ordered Ag<sub>7</sub>In<sub>0.5</sub>Al<sub>0.5</sub> (space group Amm2)
functional: DFT (r2SCAN)
formation energy: -0.01 eV per atom

La4Cu3Sb8 (space group P-4m2)
functional: r²SCAN+rVV10
formation energy: -0.88 eV per atom

CeI3Br (space group Cmcm, No. 63)
functional: r²SCAN+rVV10
formation energy: -1.33 eV per atom

Sc<sub>2</sub>Ni<sub>6</sub>C (space group Fm-3m)
functional: DFT (r2SCAN)
formation energy: -0.35 eV per atom

MnScInSe<sub>3</sub> (space group P2<sub>1</sub>/m)
functional: r²SCAN+rVV10
formation energy: -1.17 eV per atom

Li<sub>4</sub>NiSbO<sub>6</sub> (space group C2)
functional: r²SCAN+U
formation energy: -1.91 eV per atom

ordered K<sub>2</sub>Sn<sub>0.5</sub>Si<sub>0.5</sub>Se<sub>3</sub> (space group P1)
functional: r²SCAN+rVV10
formation energy: -1.08 eV per atom

La<sub>2</sub>MnPt<sub>4</sub>Ge<sub>3</sub> (space group P-4m2)
functional: DFT (r2SCAN)
formation energy: -1.00 eV per atom

Y2SiI2 (space group R-3m)
functional: r²SCAN+rVV10
formation energy: -1.35 eV per atom

Mg<sub>8</sub>Rh<sub>2</sub>Cu (space group C2/m)
functional: DFT (r2SCAN)
formation energy: -0.23 eV per atom

PtPo (space group R-3m)
functional: r²SCAN+rVV10
formation energy: -0.23 eV per atom

RbReCl6 (space group C2/c)
functional: r²SCAN+rVV10
formation energy: -1.29 eV per atom

Ca3La3Ni4 (space group Amm2)
functional: DFT (r2SCAN)
formation energy: -0.11 eV per atom

SrMn<sub>4</sub>O<sub>8</sub> (space group R-3m)
functional: r²SCAN+U
formation energy: -2.12 eV per atom

Ba<sub>2</sub>CaTe<sub>2</sub> (space group P4/mbm)
functional: r²SCAN+rVV10
formation energy: -1.62 eV per atom

Fr2RbEuF6 (space group Fm-3m)
functional: DFT (r2SCAN)
formation energy: -3.33 eV per atom

Ca<sub>3</sub>MgSc<sub>3</sub>Te<sub>8</sub> (space group R-3m)
functional: r²SCAN+rVV10
formation energy: -1.52 eV per atom

SrEuH<sub>2</sub>I<sub>2</sub> (space group P4mm)
functional: r²SCAN+rVV10
formation energy: -1.36 eV per atom

BaSnTe2 (space group P4/mmm)
functional: r²SCAN+rVV10
formation energy: -1.10 eV per atom

Cs3Y3ThTe8 (space group R-3m)
functional: r²SCAN+rVV10
formation energy: -1.62 eV per atom

FeIr<sub>4</sub>Al<sub>3</sub> (space group P4/mmm)
functional: DFT (r2SCAN)
formation energy: -0.82 eV per atom

Ti4MnRu5 (space group P4/mmm)
functional: DFT (r2SCAN)
formation energy: -0.69 eV per atom

LaCuAl<sub>2</sub>Si (space group I4mm)
functional: DFT (r2SCAN)
formation energy: -0.57 eV per atom

Zr2NbB6 (space group P6/mmm)
functional: DFT (r2SCAN)
formation energy: -0.96 eV per atom

RbTl<sub>2</sub>TcBr<sub>8</sub> (space group P2/m)
functional: r²SCAN+rVV10
formation energy: -0.87 eV per atom

NaN<sub>2</sub>HO<sub>6</sub> (space group C2/c)
functional: DFT (r2SCAN)
formation energy: -0.70 eV per atom

C<sub>30</sub>H<sub>28</sub>S<sub>2</sub> (space group P-1)
functional: r²SCAN+rVV10
formation energy: 0.04 eV per atom

BaRu(BO3)2 (space group R-3c)
functional: DFT (r2SCAN)
formation energy: -2.32 eV per atom

LuPaO<sub>4</sub> (space group P4/mmm)
functional: DFT (r2SCAN)
formation energy: -3.98 eV per atom

YRhAl<sub>4</sub> (space group Cmcm)
functional: DFT (r2SCAN)
formation energy: -0.72 eV per atom

Sc<sub>2</sub>MgIn<sub>9</sub> (space group P4/mmm)
functional: DFT (r2SCAN)
formation energy: -0.26 eV per atom

Hf2Cu2Sn (space group P4/mbm)
functional: DFT (r2SCAN)
formation energy: -0.32 eV per atom